First-principles data

Compound & System & Functional & Remark & Result \\
\hline
reaction Rh(C2H4)2(acac)* + O* → Rh(C2H4)2* + CH3C(O)2CHC(CH3)O* on Rh(211) & acac: acetylacetonate & RPBE//rev-vdW-DF2 & this method puts whole depositions too far uphill; a pose with a barely broken bond is lower & Δ$_r$E for separately adsorbed species -0.01 eV \\
the reaction CH3C(CH)NC* → CH3CCH* + CN* on Co/Si-terminated CoSi(100) & - & optB88-vdW//rev-vdW-DF2 & not checked against measurements & Δ$_r$E for separately adsorbed species 0.39 eV \\
bond scission of adsorbed MoO(OH)Br$_2$ that gives MoO$_2$Br$_2$* and H* on molybdenum (321) & - & r2SCAN+rVV10//rev-vdW-DF2 & this method puts whole depositions too far uphill & Δ$_r$E for separately adsorbed species -1.13 eV \\
reaction Ru(Me-amd)* + O* → Ru* + CH3NC(CH3)(O)NCH3* on Ru(10-15) & Me-amd: N,N'-dimethylacetamidinate & rev-vdW-DF2 & this method puts whole depositions too far uphill & Δ$_r$E for separately adsorbed species 1.20 eV \\
the reaction CH2CH* → CH2* + CH* on Si-terminated tetragonal MoSi2(112) & - & r2SCAN+rVV10//rev-vdW-DF2 & not checked against measurements; the surface itself rearranges & Δ$_r$E for separately adsorbed species -0.48 eV \\
amorphous Al$_2$O$_3$ with 7.2×10¹⁴ OH/cm² & reaction GeH4 → GeH3* + H*, 1.11 nm² cell & ωB97M-V//r2SCAN+rVV10 & not checked against measurements; one patch of a glass that a learned potential made; the slab has a lower form & adsorbed-product state energy with respect to the isolated reactants 0.75 eV \\
SiBrCl* → SiBr* + Cl* on the Si-terminated C54-TiSi$_2$(111) surface & - & rev-vdW-DF2 & not checked against measurements & Δ$_r$E for separately adsorbed species 0.10 eV \\
amorphous HfO2 with 6.7 OH per nm² & reaction Hf(NMe2)4 → HfC8H24N4(H)* (in which the surface's O-H bond parts, with what it took from the surface in brackets; Hf(NMe2)4 = tetrakis(dimethylamido)hafnium) at a full inhibitor layer of pivalic acid (bound by tBuCOOH + OH* → C5H9O2* + H2O; 3.3 per nm²), less one molecule per cell,, 1.19 nm² cell & optB88-vdW//r2SCAN+rVV10 & not checked against measurements; a product has no bond to the surface, and might desorb; one patch of a glass that a learned potential made & adsorbed-product state energy with respect to the isolated reactants -1.06 eV \\
Br-terminated Ge(100)-(2×1) (one Br per dimer atom) & etch step (*Ge)2GeBr2 → the surface without it + GeBr2(g) (GeBr2 leaving; once the site has reacted with 1 Br2), 1.28 nm² cell & rev-vdW-DF2//r2SCAN+rVV10 & r2SCAN+rVV10 missed its lab check on desorption; includes the strain of a crowded layer & reaction energy to separated products 0.07 eV \\
reaction Cu(CH$_3$C(O)CHC(CH$_2$)O)* → Cu* + CH$_3$C(O)CHC(CH$_2$)O* on Al-terminated θ-CuAl$_2$(001) & - & r2SCAN+rVV10//rev-vdW-DF2 & this method puts whole depositions too far uphill; the surface itself rearranges & Δ$_r$E for separately adsorbed species -0.97 eV \\
reaction Ir(MeCp)(cod)* + O* → Ir(cod)* + cyclo[C(CH3)(O)CHCHCHCH]* on Ir(111) & cod: 1,5-cyclooctadiene & optB88-vdW//rev-vdW-DF2 & this method puts whole depositions too far uphill & Δ$_r$E for separately adsorbed species -2.36 eV \\
bare Si(001)-2×1 surface & reaction GeH3SiH3(g) → GeH3* + SiH3* (dissociative adsorption; the two halves go to opposite ends of two neighbouring dimers) at whichever two nearby dimer atoms give the lowest path (bare Si and bare Si), 2.36 nm² cell & HSE06-D3(BJ)//r2SCAN+rVV10 & not checked against measurements; other bonds change too & ΔE$_{rxn}$ from the separated reactants to the product -3.52 eV \\